bare W(110), reaction HfCp(OMe)3 → Hf(C5H5)(OMe)2* + OMe* (HfCp(OMe)3 = (cyclopentadienyl)trimethoxohafnium) at a full inhibitor layer of butanethiol (bound by BuSH → C4H9S* + ½ H2; 6.1 per nm²), less one molecule per cell,, 1.48 nm² cell
functional: rev-vdW-DF2//r²SCAN+rVV10
remark: not checked against measurements; from a constrained structure, not a true saddle; the inhibitors move aside, over an unknown barrier; the reference layer relaxed to a lower form
apparent activation energy relative to the separated reactants: 3.49 eV
activation barrier relative to the adsorbed state: 4.13 eV
TS energy on the inhibited surface relative to that on the uninhibited surface, each at its best site: 6.26 eV

Ru (0001), bare, reaction [C4H9O3Si]H* + RuO4 → [C4H9O3Si]RuO3(OH)* at a full inhibitor layer of butyltrihydroxysilane (bound by Si(nBu)(OH)3 → SiC4H11O3* + ½ H2; 5.1 per nm²), less one molecule per cell,, 1.57 nm² cell
functional: optB88-vdW//r²SCAN+rVV10
remark: not checked against measurements; the reference layer relaxed to a lower form; the top may be a constrained point on the way into the layer
apparent activation energy relative to the separated reactants: -2.21 eV

a-HfO2 slab with 6.7 surface OH per nm², reaction HfCl4 → HfCl3* + Cl* at a full inhibitor layer of dichlorodimethylsilane (bound by SiMe2Cl2 + H* → SiC2H6Cl* + HCl; 3.3 per nm²), less one molecule per cell,, 1.19 nm² cell
functional: HSE06-D3(BJ)//r²SCAN+rVV10
remark: not checked against measurements; an unconfirmed saddle; one patch of a glass that a learned potential made
apparent activation energy relative to the separated reactants: -0.41 eV
activation barrier relative to the adsorbed state: 0.91 eV
TS energy on the inhibited surface relative to that on the uninhibited surface, each at its best site: 1.95 eV

amorphous SiO2 dried to 1.4 free OH per nm², with strained Si atoms exposed, reaction O-[C3H9Si]* + HfCl4 → O-HfCl3* + [C3H9Si]Cl at a full inhibitor layer of (dimethylamino)trimethylsilane (bound by SiMe3(NMe2) → SiC3H9* + C2H6N*; 0.7 per nm²), 1.45 nm² cell
functional: rev-vdW-DF2//r²SCAN+rVV10
remark: not checked against measurements; one patch of a glass that a learned potential made; the slab has a lower form
apparent activation energy relative to the separated reactants: 1.33 eV
activation barrier relative to the adsorbed state: 2.11 eV
ΔE, separated reactants → adsorbed products: 0.52 eV
ΔE_rxn (separated reactants → separated products): 0.06 eV

clean TiN(100), reaction Ru(cymene)(chd) → Ru(cymene)* + chd* (Ru(cymene)(chd) = (1,3-cyclohexadiene)(p-cymene)ruthenium) at a full inhibitor layer of acetic acid (bound by AcOH → C2H3O2* + ½ H2; 5.6 per nm²), 1.78 nm² cell
functional: r²SCAN+rVV10
remark: not checked against measurements; a surface atom is drawn up, over an unknown barrier; from a constrained structure, not a true saddle; its electronic state is in doubt; the inhibitors move aside, over an unknown barrier
apparent activation energy relative to the separated reactants: 5.77 eV
activation barrier relative to the adsorbed state: 6.45 eV